Simulation summary

[r2SCAN on r2SCAN+rVV10 geometries] amorphous-phase HfSiO4, reaction Si-O + CH3OH → Si-OCH3 + H-O of one molecule with one Si-O bond, at a representative 1.66 Å Si–O bond, with the attacked Si coordinated by 4 O, and the leaving O by 1 Si and 2 Hf at 100° and 101° to that bond (remark: not checked against measurements; a learned potential made the glass; other bonds change too; the search is unsure in glasses with a metal): energy of the molecule beside the bond before it reacts (relative to the free gas and the empty glass) = -0.03 eV
[r2SCAN+rVV10] clean (100) surface of CaO, reaction Ca* + WCl6(g) → [1 W in Ca's place, with 4 Cl adsorbed]* + CaCl2(g) at a top Ca atom (originally bonded to 5 O), 1.37 nm² surface cell (remark: not checked against measurements): reaction energy of the conversion = -5.62 eV
[DFT (PBEsol)] Na/Nb co-doped SrTiO3 perovskite (2 Na replacing Sr and 2 Nb replacing Ti per 8 f.u.), one stress-free quasi-random supercell, space group: P1, pseudocubic axes: a ≤ b ≤ c, single domain, temperature: 0 K, strain: fixed (remark: the same calculation in r2SCAN+rVV10 missed its lab check; functionals give different space groups; seems to include a switch that may be irreversible; the cell is polar, so this may be a frozen ferroelectric's response; omits the quantum motion that keeps real SrTiO3 non-polar): permittivity between fields of ±1 MV/cm (along a) = 240, polarization induced by 1 MV/cm (along a, in the stiffer sense) = 11.96 μC/cm², energy density stored at 1 MV/cm (along a, in the stiffer sense) = 4.88 J/cm³, polarization induced by 1 MV/cm (along a, in the softer sense) = 30.43 μC/cm², energy density stored at 1 MV/cm (along a, in the softer sense) = 9.55 J/cm³
[LAK on r2SCAN geometries] amorphous In-Ga oxide (In:Ga = 3:1), In atom (bonded to 5 O; 3.49 Å from the defect) at interstitial H (charge -1; as H on metal; nearest metals Ga at 1.6 Å, In at 2.3 Å, In at 3.0 Å, Ga at 3.4 Å and In at 3.5 Å) (remark: such values missed their lab check, which had only other elements; a learned potential made the glass; usually not the lowest form at this charge; includes a lasting rearrangement of the glass): quadrupole coupling C_Q of ¹¹⁵In = -248 MHz
[HISS] β-Si3N4 (P63/m), C on Si's site next to a vacancy of N, on the N site with 3 Si neighbours at a mean 1.73 Å, net spin 0 μB at charge +1 and 1 μB at charge 0 (remark: other motions may carry the capture; such barriers missed their lab check, and real ones can be far lower): Marcus capture barrier (electron capture at charge +1) = 0.89 eV
[HSE06 (relaxed in HSE06)] interstitial H in amorphous In-Ga-Sn-Zn oxide (In:Ga:Sn:Zn = 2:1:1:2), 145-atom sample no. 5, Fermi level at the conduction band minimum, against ½H2 (remark: a learned potential made the glass; the activation energy is too high, to judge by measurements on In-Ga-Zn oxides): lowest formation energy plus long-range migration barrier (charge +1) = 0.06 eV
[r2SCAN+rVV10//rev-vdW-DF2] reaction SiH* → H* + Si* on Si-terminated Mo3Si(110) precovered with 14.8 Si per nm², surface cell area 1.35 nm² (remark: the same calculation in rev-vdW-DF2 missed its lab check on clean surfaces' barriers; the layer has a lower arrangement that the search missed): energy of the transition state less that on the clean surface, both relative to the gas = 1.10 eV
[r2SCAN+rVV10] hydroxylated α-Al2O3(0001) surface with 15.3 bridging OH groups per nm², gain peak (mostly the O-H stretch of hydrogen-bonded OH bonded to two Al) in the infrared difference spectrum (after less before, reacting groups only, field normal to the surface, 20 cm-1 line width) of the step O-SiMe3* + Al2Me6 → O-Al2Me5* + SiMe4 (earlier: SiMe3(NMe2) binds at O-H and loses NMe2 as HNMe2), cell area 1.4 nm² (remark: such values missed their lab check in r2SCAN+rVV10; the product may have lower forms): harmonic wavenumber = 3619 cm-1
[r2SCAN+rVV10 on r2SCAN geometries] Cd interstitial in a-Si3N4, in charge state 0, mean value across supercells (remark: not checked against measurements; a learned potential made the glass; the guest binds to a flaw of the glass in some cells; a lower path may be missing): barrier to migrate 10 Å from its lowest site = 5.04 eV
[r2SCAN+rVV10] hydroxylated monoclinic ZrO2(-111) surface (4.5 bridging OH/nm²), O atom (bonded to S) of intact adsorbed MeSO3H, adsorbed at a surface density of 0.75 × 10¹⁴ per cm² (remark: at best metastable, as a reacted form is lower; a bond of the surface opens): bond length O-S = 1.43 Å, height above the adsorbate-free surface's top heavy atom = 3.1 Å
[HSE06 ΔSCF on r2SCAN+rVV10 geometries] bare rutile-phase SnO2 (110) substrate, C atom (in C3H9Si; bonded to 3 H and Si; C-Si 1.85 Å; one of 2 alike) of reacted SiMe3Cl (split into C3H9Si (on O) and Cl (on Sn)), adsorbed at a surface density of 0.78 × 10¹⁴ per cm² (remark: not checked against measurements; other products may be lower): core-level C 1s binding-energy shift (relative to C bonded to 3 H and Si in gaseous SiMe3Cl) = -0.61 eV
[PBEsol on rescaled r2SCAN geometries] hexagonal Ti2AlC (#194), interstitial nitrogen atom, P_N2 = 1 bar, solid solution only, compounds not considered (remark: not checked against measurements; beyond the dilute limit, so only a formal value): log10 of the solubility in N atoms per host atom (100 °C) = 14.1, log10 of the solubility in N atoms per host atom (400 °C) = 5.5, log10 of the solubility in N atoms per host atom (800 °C) = 1.7
[LAK on r2SCAN geometries] amorphous In-Ga-Zn-O (In:Ga:Zn = 2:3:1), Ga atom (bonded to 4 O at 1.84 to 1.91 Å), defect-free, melt-quenched sample 8 (remark: such values missed their lab check; a learned potential made the glass): quadrupole coupling C_Q of ⁷¹Ga = 11.5 MHz
[r2SCAN meta-GGA] amorphous In-Ga-Zn oxide (In:Ga:Zn = 1:4:1), O atom (bonded to 3 Ga; 3.46 Å from the defect) at an O vacancy holding two H (charge +2; as one H on metal and a hydroxyl; the missing O was bonded to 2 Ga and 1 Zn; nearest metals Ga at 1.8 Å, Ga at 1.9 Å, Zn at 2.6 Å, Ga at 2.9 Å and Ga at 3.7 Å) (remark: not checked against measurements; a learned potential made the glass; without the cell's charged background, about 0.2 eV higher per unit of positive charge; with the core hole its sign may differ): initial-state O 1s binding-energy shift (relative to its element's mean in the defect-free film) = 0.59 eV, initial-state O 1s binding-energy shift (relative to the same atom without the defect) = 0.03 eV
[r2SCAN+rVV10//rev-vdW-DF2] Al(MeCp)Cl adsorbed on Al-terminated D023-ZrAl3(110) (remark: the same calculation in rev-vdW-DF2 missed its lab check): formation energy (against Al(s), CH4(g), HCl(g) and H2(g)) = 4.29 eV
[binary-encounter-Bethe (BEB) theory on G0W0 levels//ωB97X-D3(BJ)] gaseous Ga(acac), name: (acetylacetonato)gallium (remark: not checked against measurements): total electron-impact ionization cross section at 10 eV = 0.429 Å², total electron-impact ionization cross section at 12 eV = 1.28 Å², total electron-impact ionization cross section at 15 eV = 2.96 Å², total electron-impact ionization cross section at 20 eV = 6.85 Å², total electron-impact ionization cross section at 30 eV = 12.6 Å², total electron-impact ionization cross section at 50 eV = 17.5 Å²